[DFT-PBEsol] Al1 As3 Ga2 (space group Cm, #8): computed electronic band gap = 0.7 eV
[PBE+D3(BJ)] cubic argentous oxide(111) surface (space group Pn-3m, #224), 8.2 Å film: electron affinity = 4.5 eV